{"formula": "ordered Mg₀.₂₅Zn₀.₇₅Te", "sg": "I4̄2m", "xc": "PBEsol, with the gap widened to HSE06's", "electronic dielectric constant with a scissor shift to the HSE06 band gap": 7.0, "total (electronic + ionic) dielectric constant with the gap shifted to that of HSE06": 9.8}
{"formula": "ordered AgIn₀.₅Ga₀.₅O₂", "sg": "P3̄m1", "case": "carriers: electrons", "xc": "PBEsol, with the gap widened to HSE06's", "electronic dielectric constant with a scissor shift to the HSE06 band gap": 5.1, "total (electronic + ionic) dielectric constant with the gap shifted to that of HSE06": 9.9}
{"formula": "Ag1 Al1 Mg2 Te4", "sg": "I4̄2m", "xc": "PBEsol, with the gap widened to HSE06's", "electronic dielectric constant with a scissor shift to the HSE06 band gap": 6.0, "total (electronic + ionic) dielectric constant with the gap shifted to that of HSE06": 8.3}
{"formula": "ordered In₁.₅Al₀.₅O₃", "sg": "R3", "case": "carriers: holes", "xc": "PBEsol, with the gap widened to HSE06's", "electronic dielectric constant with a scissor shift to the HSE06 band gap": 4.0, "total (electronic + ionic) dielectric constant with the gap shifted to that of HSE06": 12.6}
{"formula": "Ge1 S2 Se2 Sr2", "sg": "Ama2", "xc": "PBEsol, with the gap widened to HSE06's", "electronic dielectric constant with a scissor shift to the HSE06 band gap": 5.1, "total (electronic + ionic) dielectric constant with the gap shifted to that of HSE06": 11.5}
{"formula": "MgZnS2", "sg": "P-4m2", "xc": "PBEsol, with the gap widened to HSE06's", "electronic dielectric constant with a scissor shift to the HSE06 band gap": 4.4, "total (electronic + ionic) dielectric constant with the gap shifted to that of HSE06": 7.3}
{"formula": "Ag3 As2 K3", "sg": "R3̄m", "xc": "PBEsol, with the gap widened to HSE06's", "electronic dielectric constant with a scissor shift to the HSE06 band gap": 7.7, "total (electronic + ionic) dielectric constant with the gap shifted to that of HSE06": 13.2}
{"formula": "delafossite CuAlO2", "sg": "R-3m", "xc": "PBEsol, with the gap widened to HSE06's", "electronic dielectric constant with a scissor shift to the HSE06 band gap": 4.7, "total (electronic + ionic) dielectric constant with the gap shifted to that of HSE06": 8.5}
{"formula": "Be1 Mg1 P4 Si2", "sg": "I4̄", "xc": "PBEsol, with the gap widened to HSE06's", "electronic dielectric constant with a scissor shift to the HSE06 band gap": 8.3, "total (electronic + ionic) dielectric constant with the gap shifted to that of HSE06": 10.2}
{"formula": "BiGaO3", "sg": "Pcca", "xc": "PBEsol, with the gap widened to HSE06's", "electronic dielectric constant with a scissor shift to the HSE06 band gap": 4.7, "total (electronic + ionic) dielectric constant with the gap shifted to that of HSE06": 23.9}
{"formula": "delafossite silver aluminate", "sg": "R3̄m", "xc": "PBEsol, with the gap widened to HSE06's", "electronic dielectric constant with a scissor shift to the HSE06 band gap": 5.1, "total (electronic + ionic) dielectric constant with the gap shifted to that of HSE06": 9.7}
{"formula": "PbCl2-type barium bromide chloride", "sg": "Pnma", "xc": "PBEsol, with the gap widened to HSE06's", "electronic dielectric constant with a scissor shift to the HSE06 band gap": 3.1, "total (electronic + ionic) dielectric constant with the gap shifted to that of HSE06": 13.6}
{"formula": "Hf1 Mg1 N2", "sg": "I4₁/amd", "xc": "PBEsol, with the gap widened to HSE06's", "electronic dielectric constant with a scissor shift to the HSE06 band gap": 7.1, "total (electronic + ionic) dielectric constant with the gap shifted to that of HSE06": 45.8}
{"formula": "ordered Al₂CSe₀.₅S₀.₅", "sg": "I4̄", "xc": "PBEsol, with the gap widened to HSE06's", "electronic dielectric constant with a scissor shift to the HSE06 band gap": 6.2, "total (electronic + ionic) dielectric constant with the gap shifted to that of HSE06": 10.4}
{"formula": "Ge1 Li2 Te4 Tl2", "sg": "Fmm2", "xc": "PBEsol, with the gap widened to HSE06's", "electronic dielectric constant with a scissor shift to the HSE06 band gap": 10.7, "total (electronic + ionic) dielectric constant with the gap shifted to that of HSE06": 39.8}
{"formula": "Ag3 As2 Rb3", "sg": "R3̄m", "xc": "PBEsol, with the gap widened to HSE06's", "electronic dielectric constant with a scissor shift to the HSE06 band gap": 6.8, "total (electronic + ionic) dielectric constant with the gap shifted to that of HSE06": 11.9}
{"formula": "chalcopyrite zinc tin phosphide", "xc": "PBEsol, with the gap widened to HSE06's", "electronic dielectric constant with a scissor shift to the HSE06 band gap": 9.9, "total (electronic + ionic) dielectric constant with the gap shifted to that of HSE06": 12.2}
{"formula": "Li1 Nd1 O2", "sg": "P2₁/c", "xc": "PBEsol, with the gap widened to HSE06's", "remark": "4f levels left out", "electronic dielectric constant with a scissor shift to the HSE06 band gap": 3.9, "total (electronic + ionic) dielectric constant with the gap shifted to that of HSE06": 18.9}
{"formula": "Ag2 Rb2 Sn1 Te4", "sg": "Fmm2", "xc": "PBEsol, with the gap widened to HSE06's", "electronic dielectric constant with a scissor shift to the HSE06 band gap": 8.0, "total (electronic + ionic) dielectric constant with the gap shifted to that of HSE06": 12.0}
{"formula": "ordered In₀.₇₅Al₀.₂₅P", "sg": "P4̄3m", "xc": "PBEsol, with the gap widened to HSE06's", "electronic dielectric constant with a scissor shift to the HSE06 band gap": 8.6, "total (electronic + ionic) dielectric constant with the gap shifted to that of HSE06": 11.4}
{"formula": "ordered Sc₀.₂₅Al₀.₇₅N", "sg": "Cm", "xc": "PBEsol, with the gap widened to HSE06's", "electronic dielectric constant with a scissor shift to the HSE06 band gap": 4.6, "total (electronic + ionic) dielectric constant with the gap shifted to that of HSE06": 9.4}
{"formula": "Ag1 In1 S4 Zn2", "sg": "I4̄2m", "xc": "PBEsol, with the gap widened to HSE06's", "electronic dielectric constant with a scissor shift to the HSE06 band gap": 5.8, "total (electronic + ionic) dielectric constant with the gap shifted to that of HSE06": 9.3}
{"formula": "ordered Mg₀.₅Cd₀.₂₅Zn₀.₂₅S", "sg": "I4̄2m", "xc": "PBEsol, with the gap widened to HSE06's", "electronic dielectric constant with a scissor shift to the HSE06 band gap": 4.4, "total (electronic + ionic) dielectric constant with the gap shifted to that of HSE06": 7.4}
{"formula": "In1 O3 Sn1", "sg": "P3̄1m", "xc": "PBEsol, with the gap widened to HSE06's", "electronic dielectric constant with a scissor shift to the HSE06 band gap": 4.0, "total (electronic + ionic) dielectric constant with the gap shifted to that of HSE06": 11.2}